First-principles data

F at the O position (FO) (site 1 of 8) in SiO2 (#1) (substituted fraction x = 1/16) was studied in GGA-PBE, where its mean dopant-site bond length (CN = 2) equals 2.102 Å and its ΔV_atom/V_atom equals -0.087 %.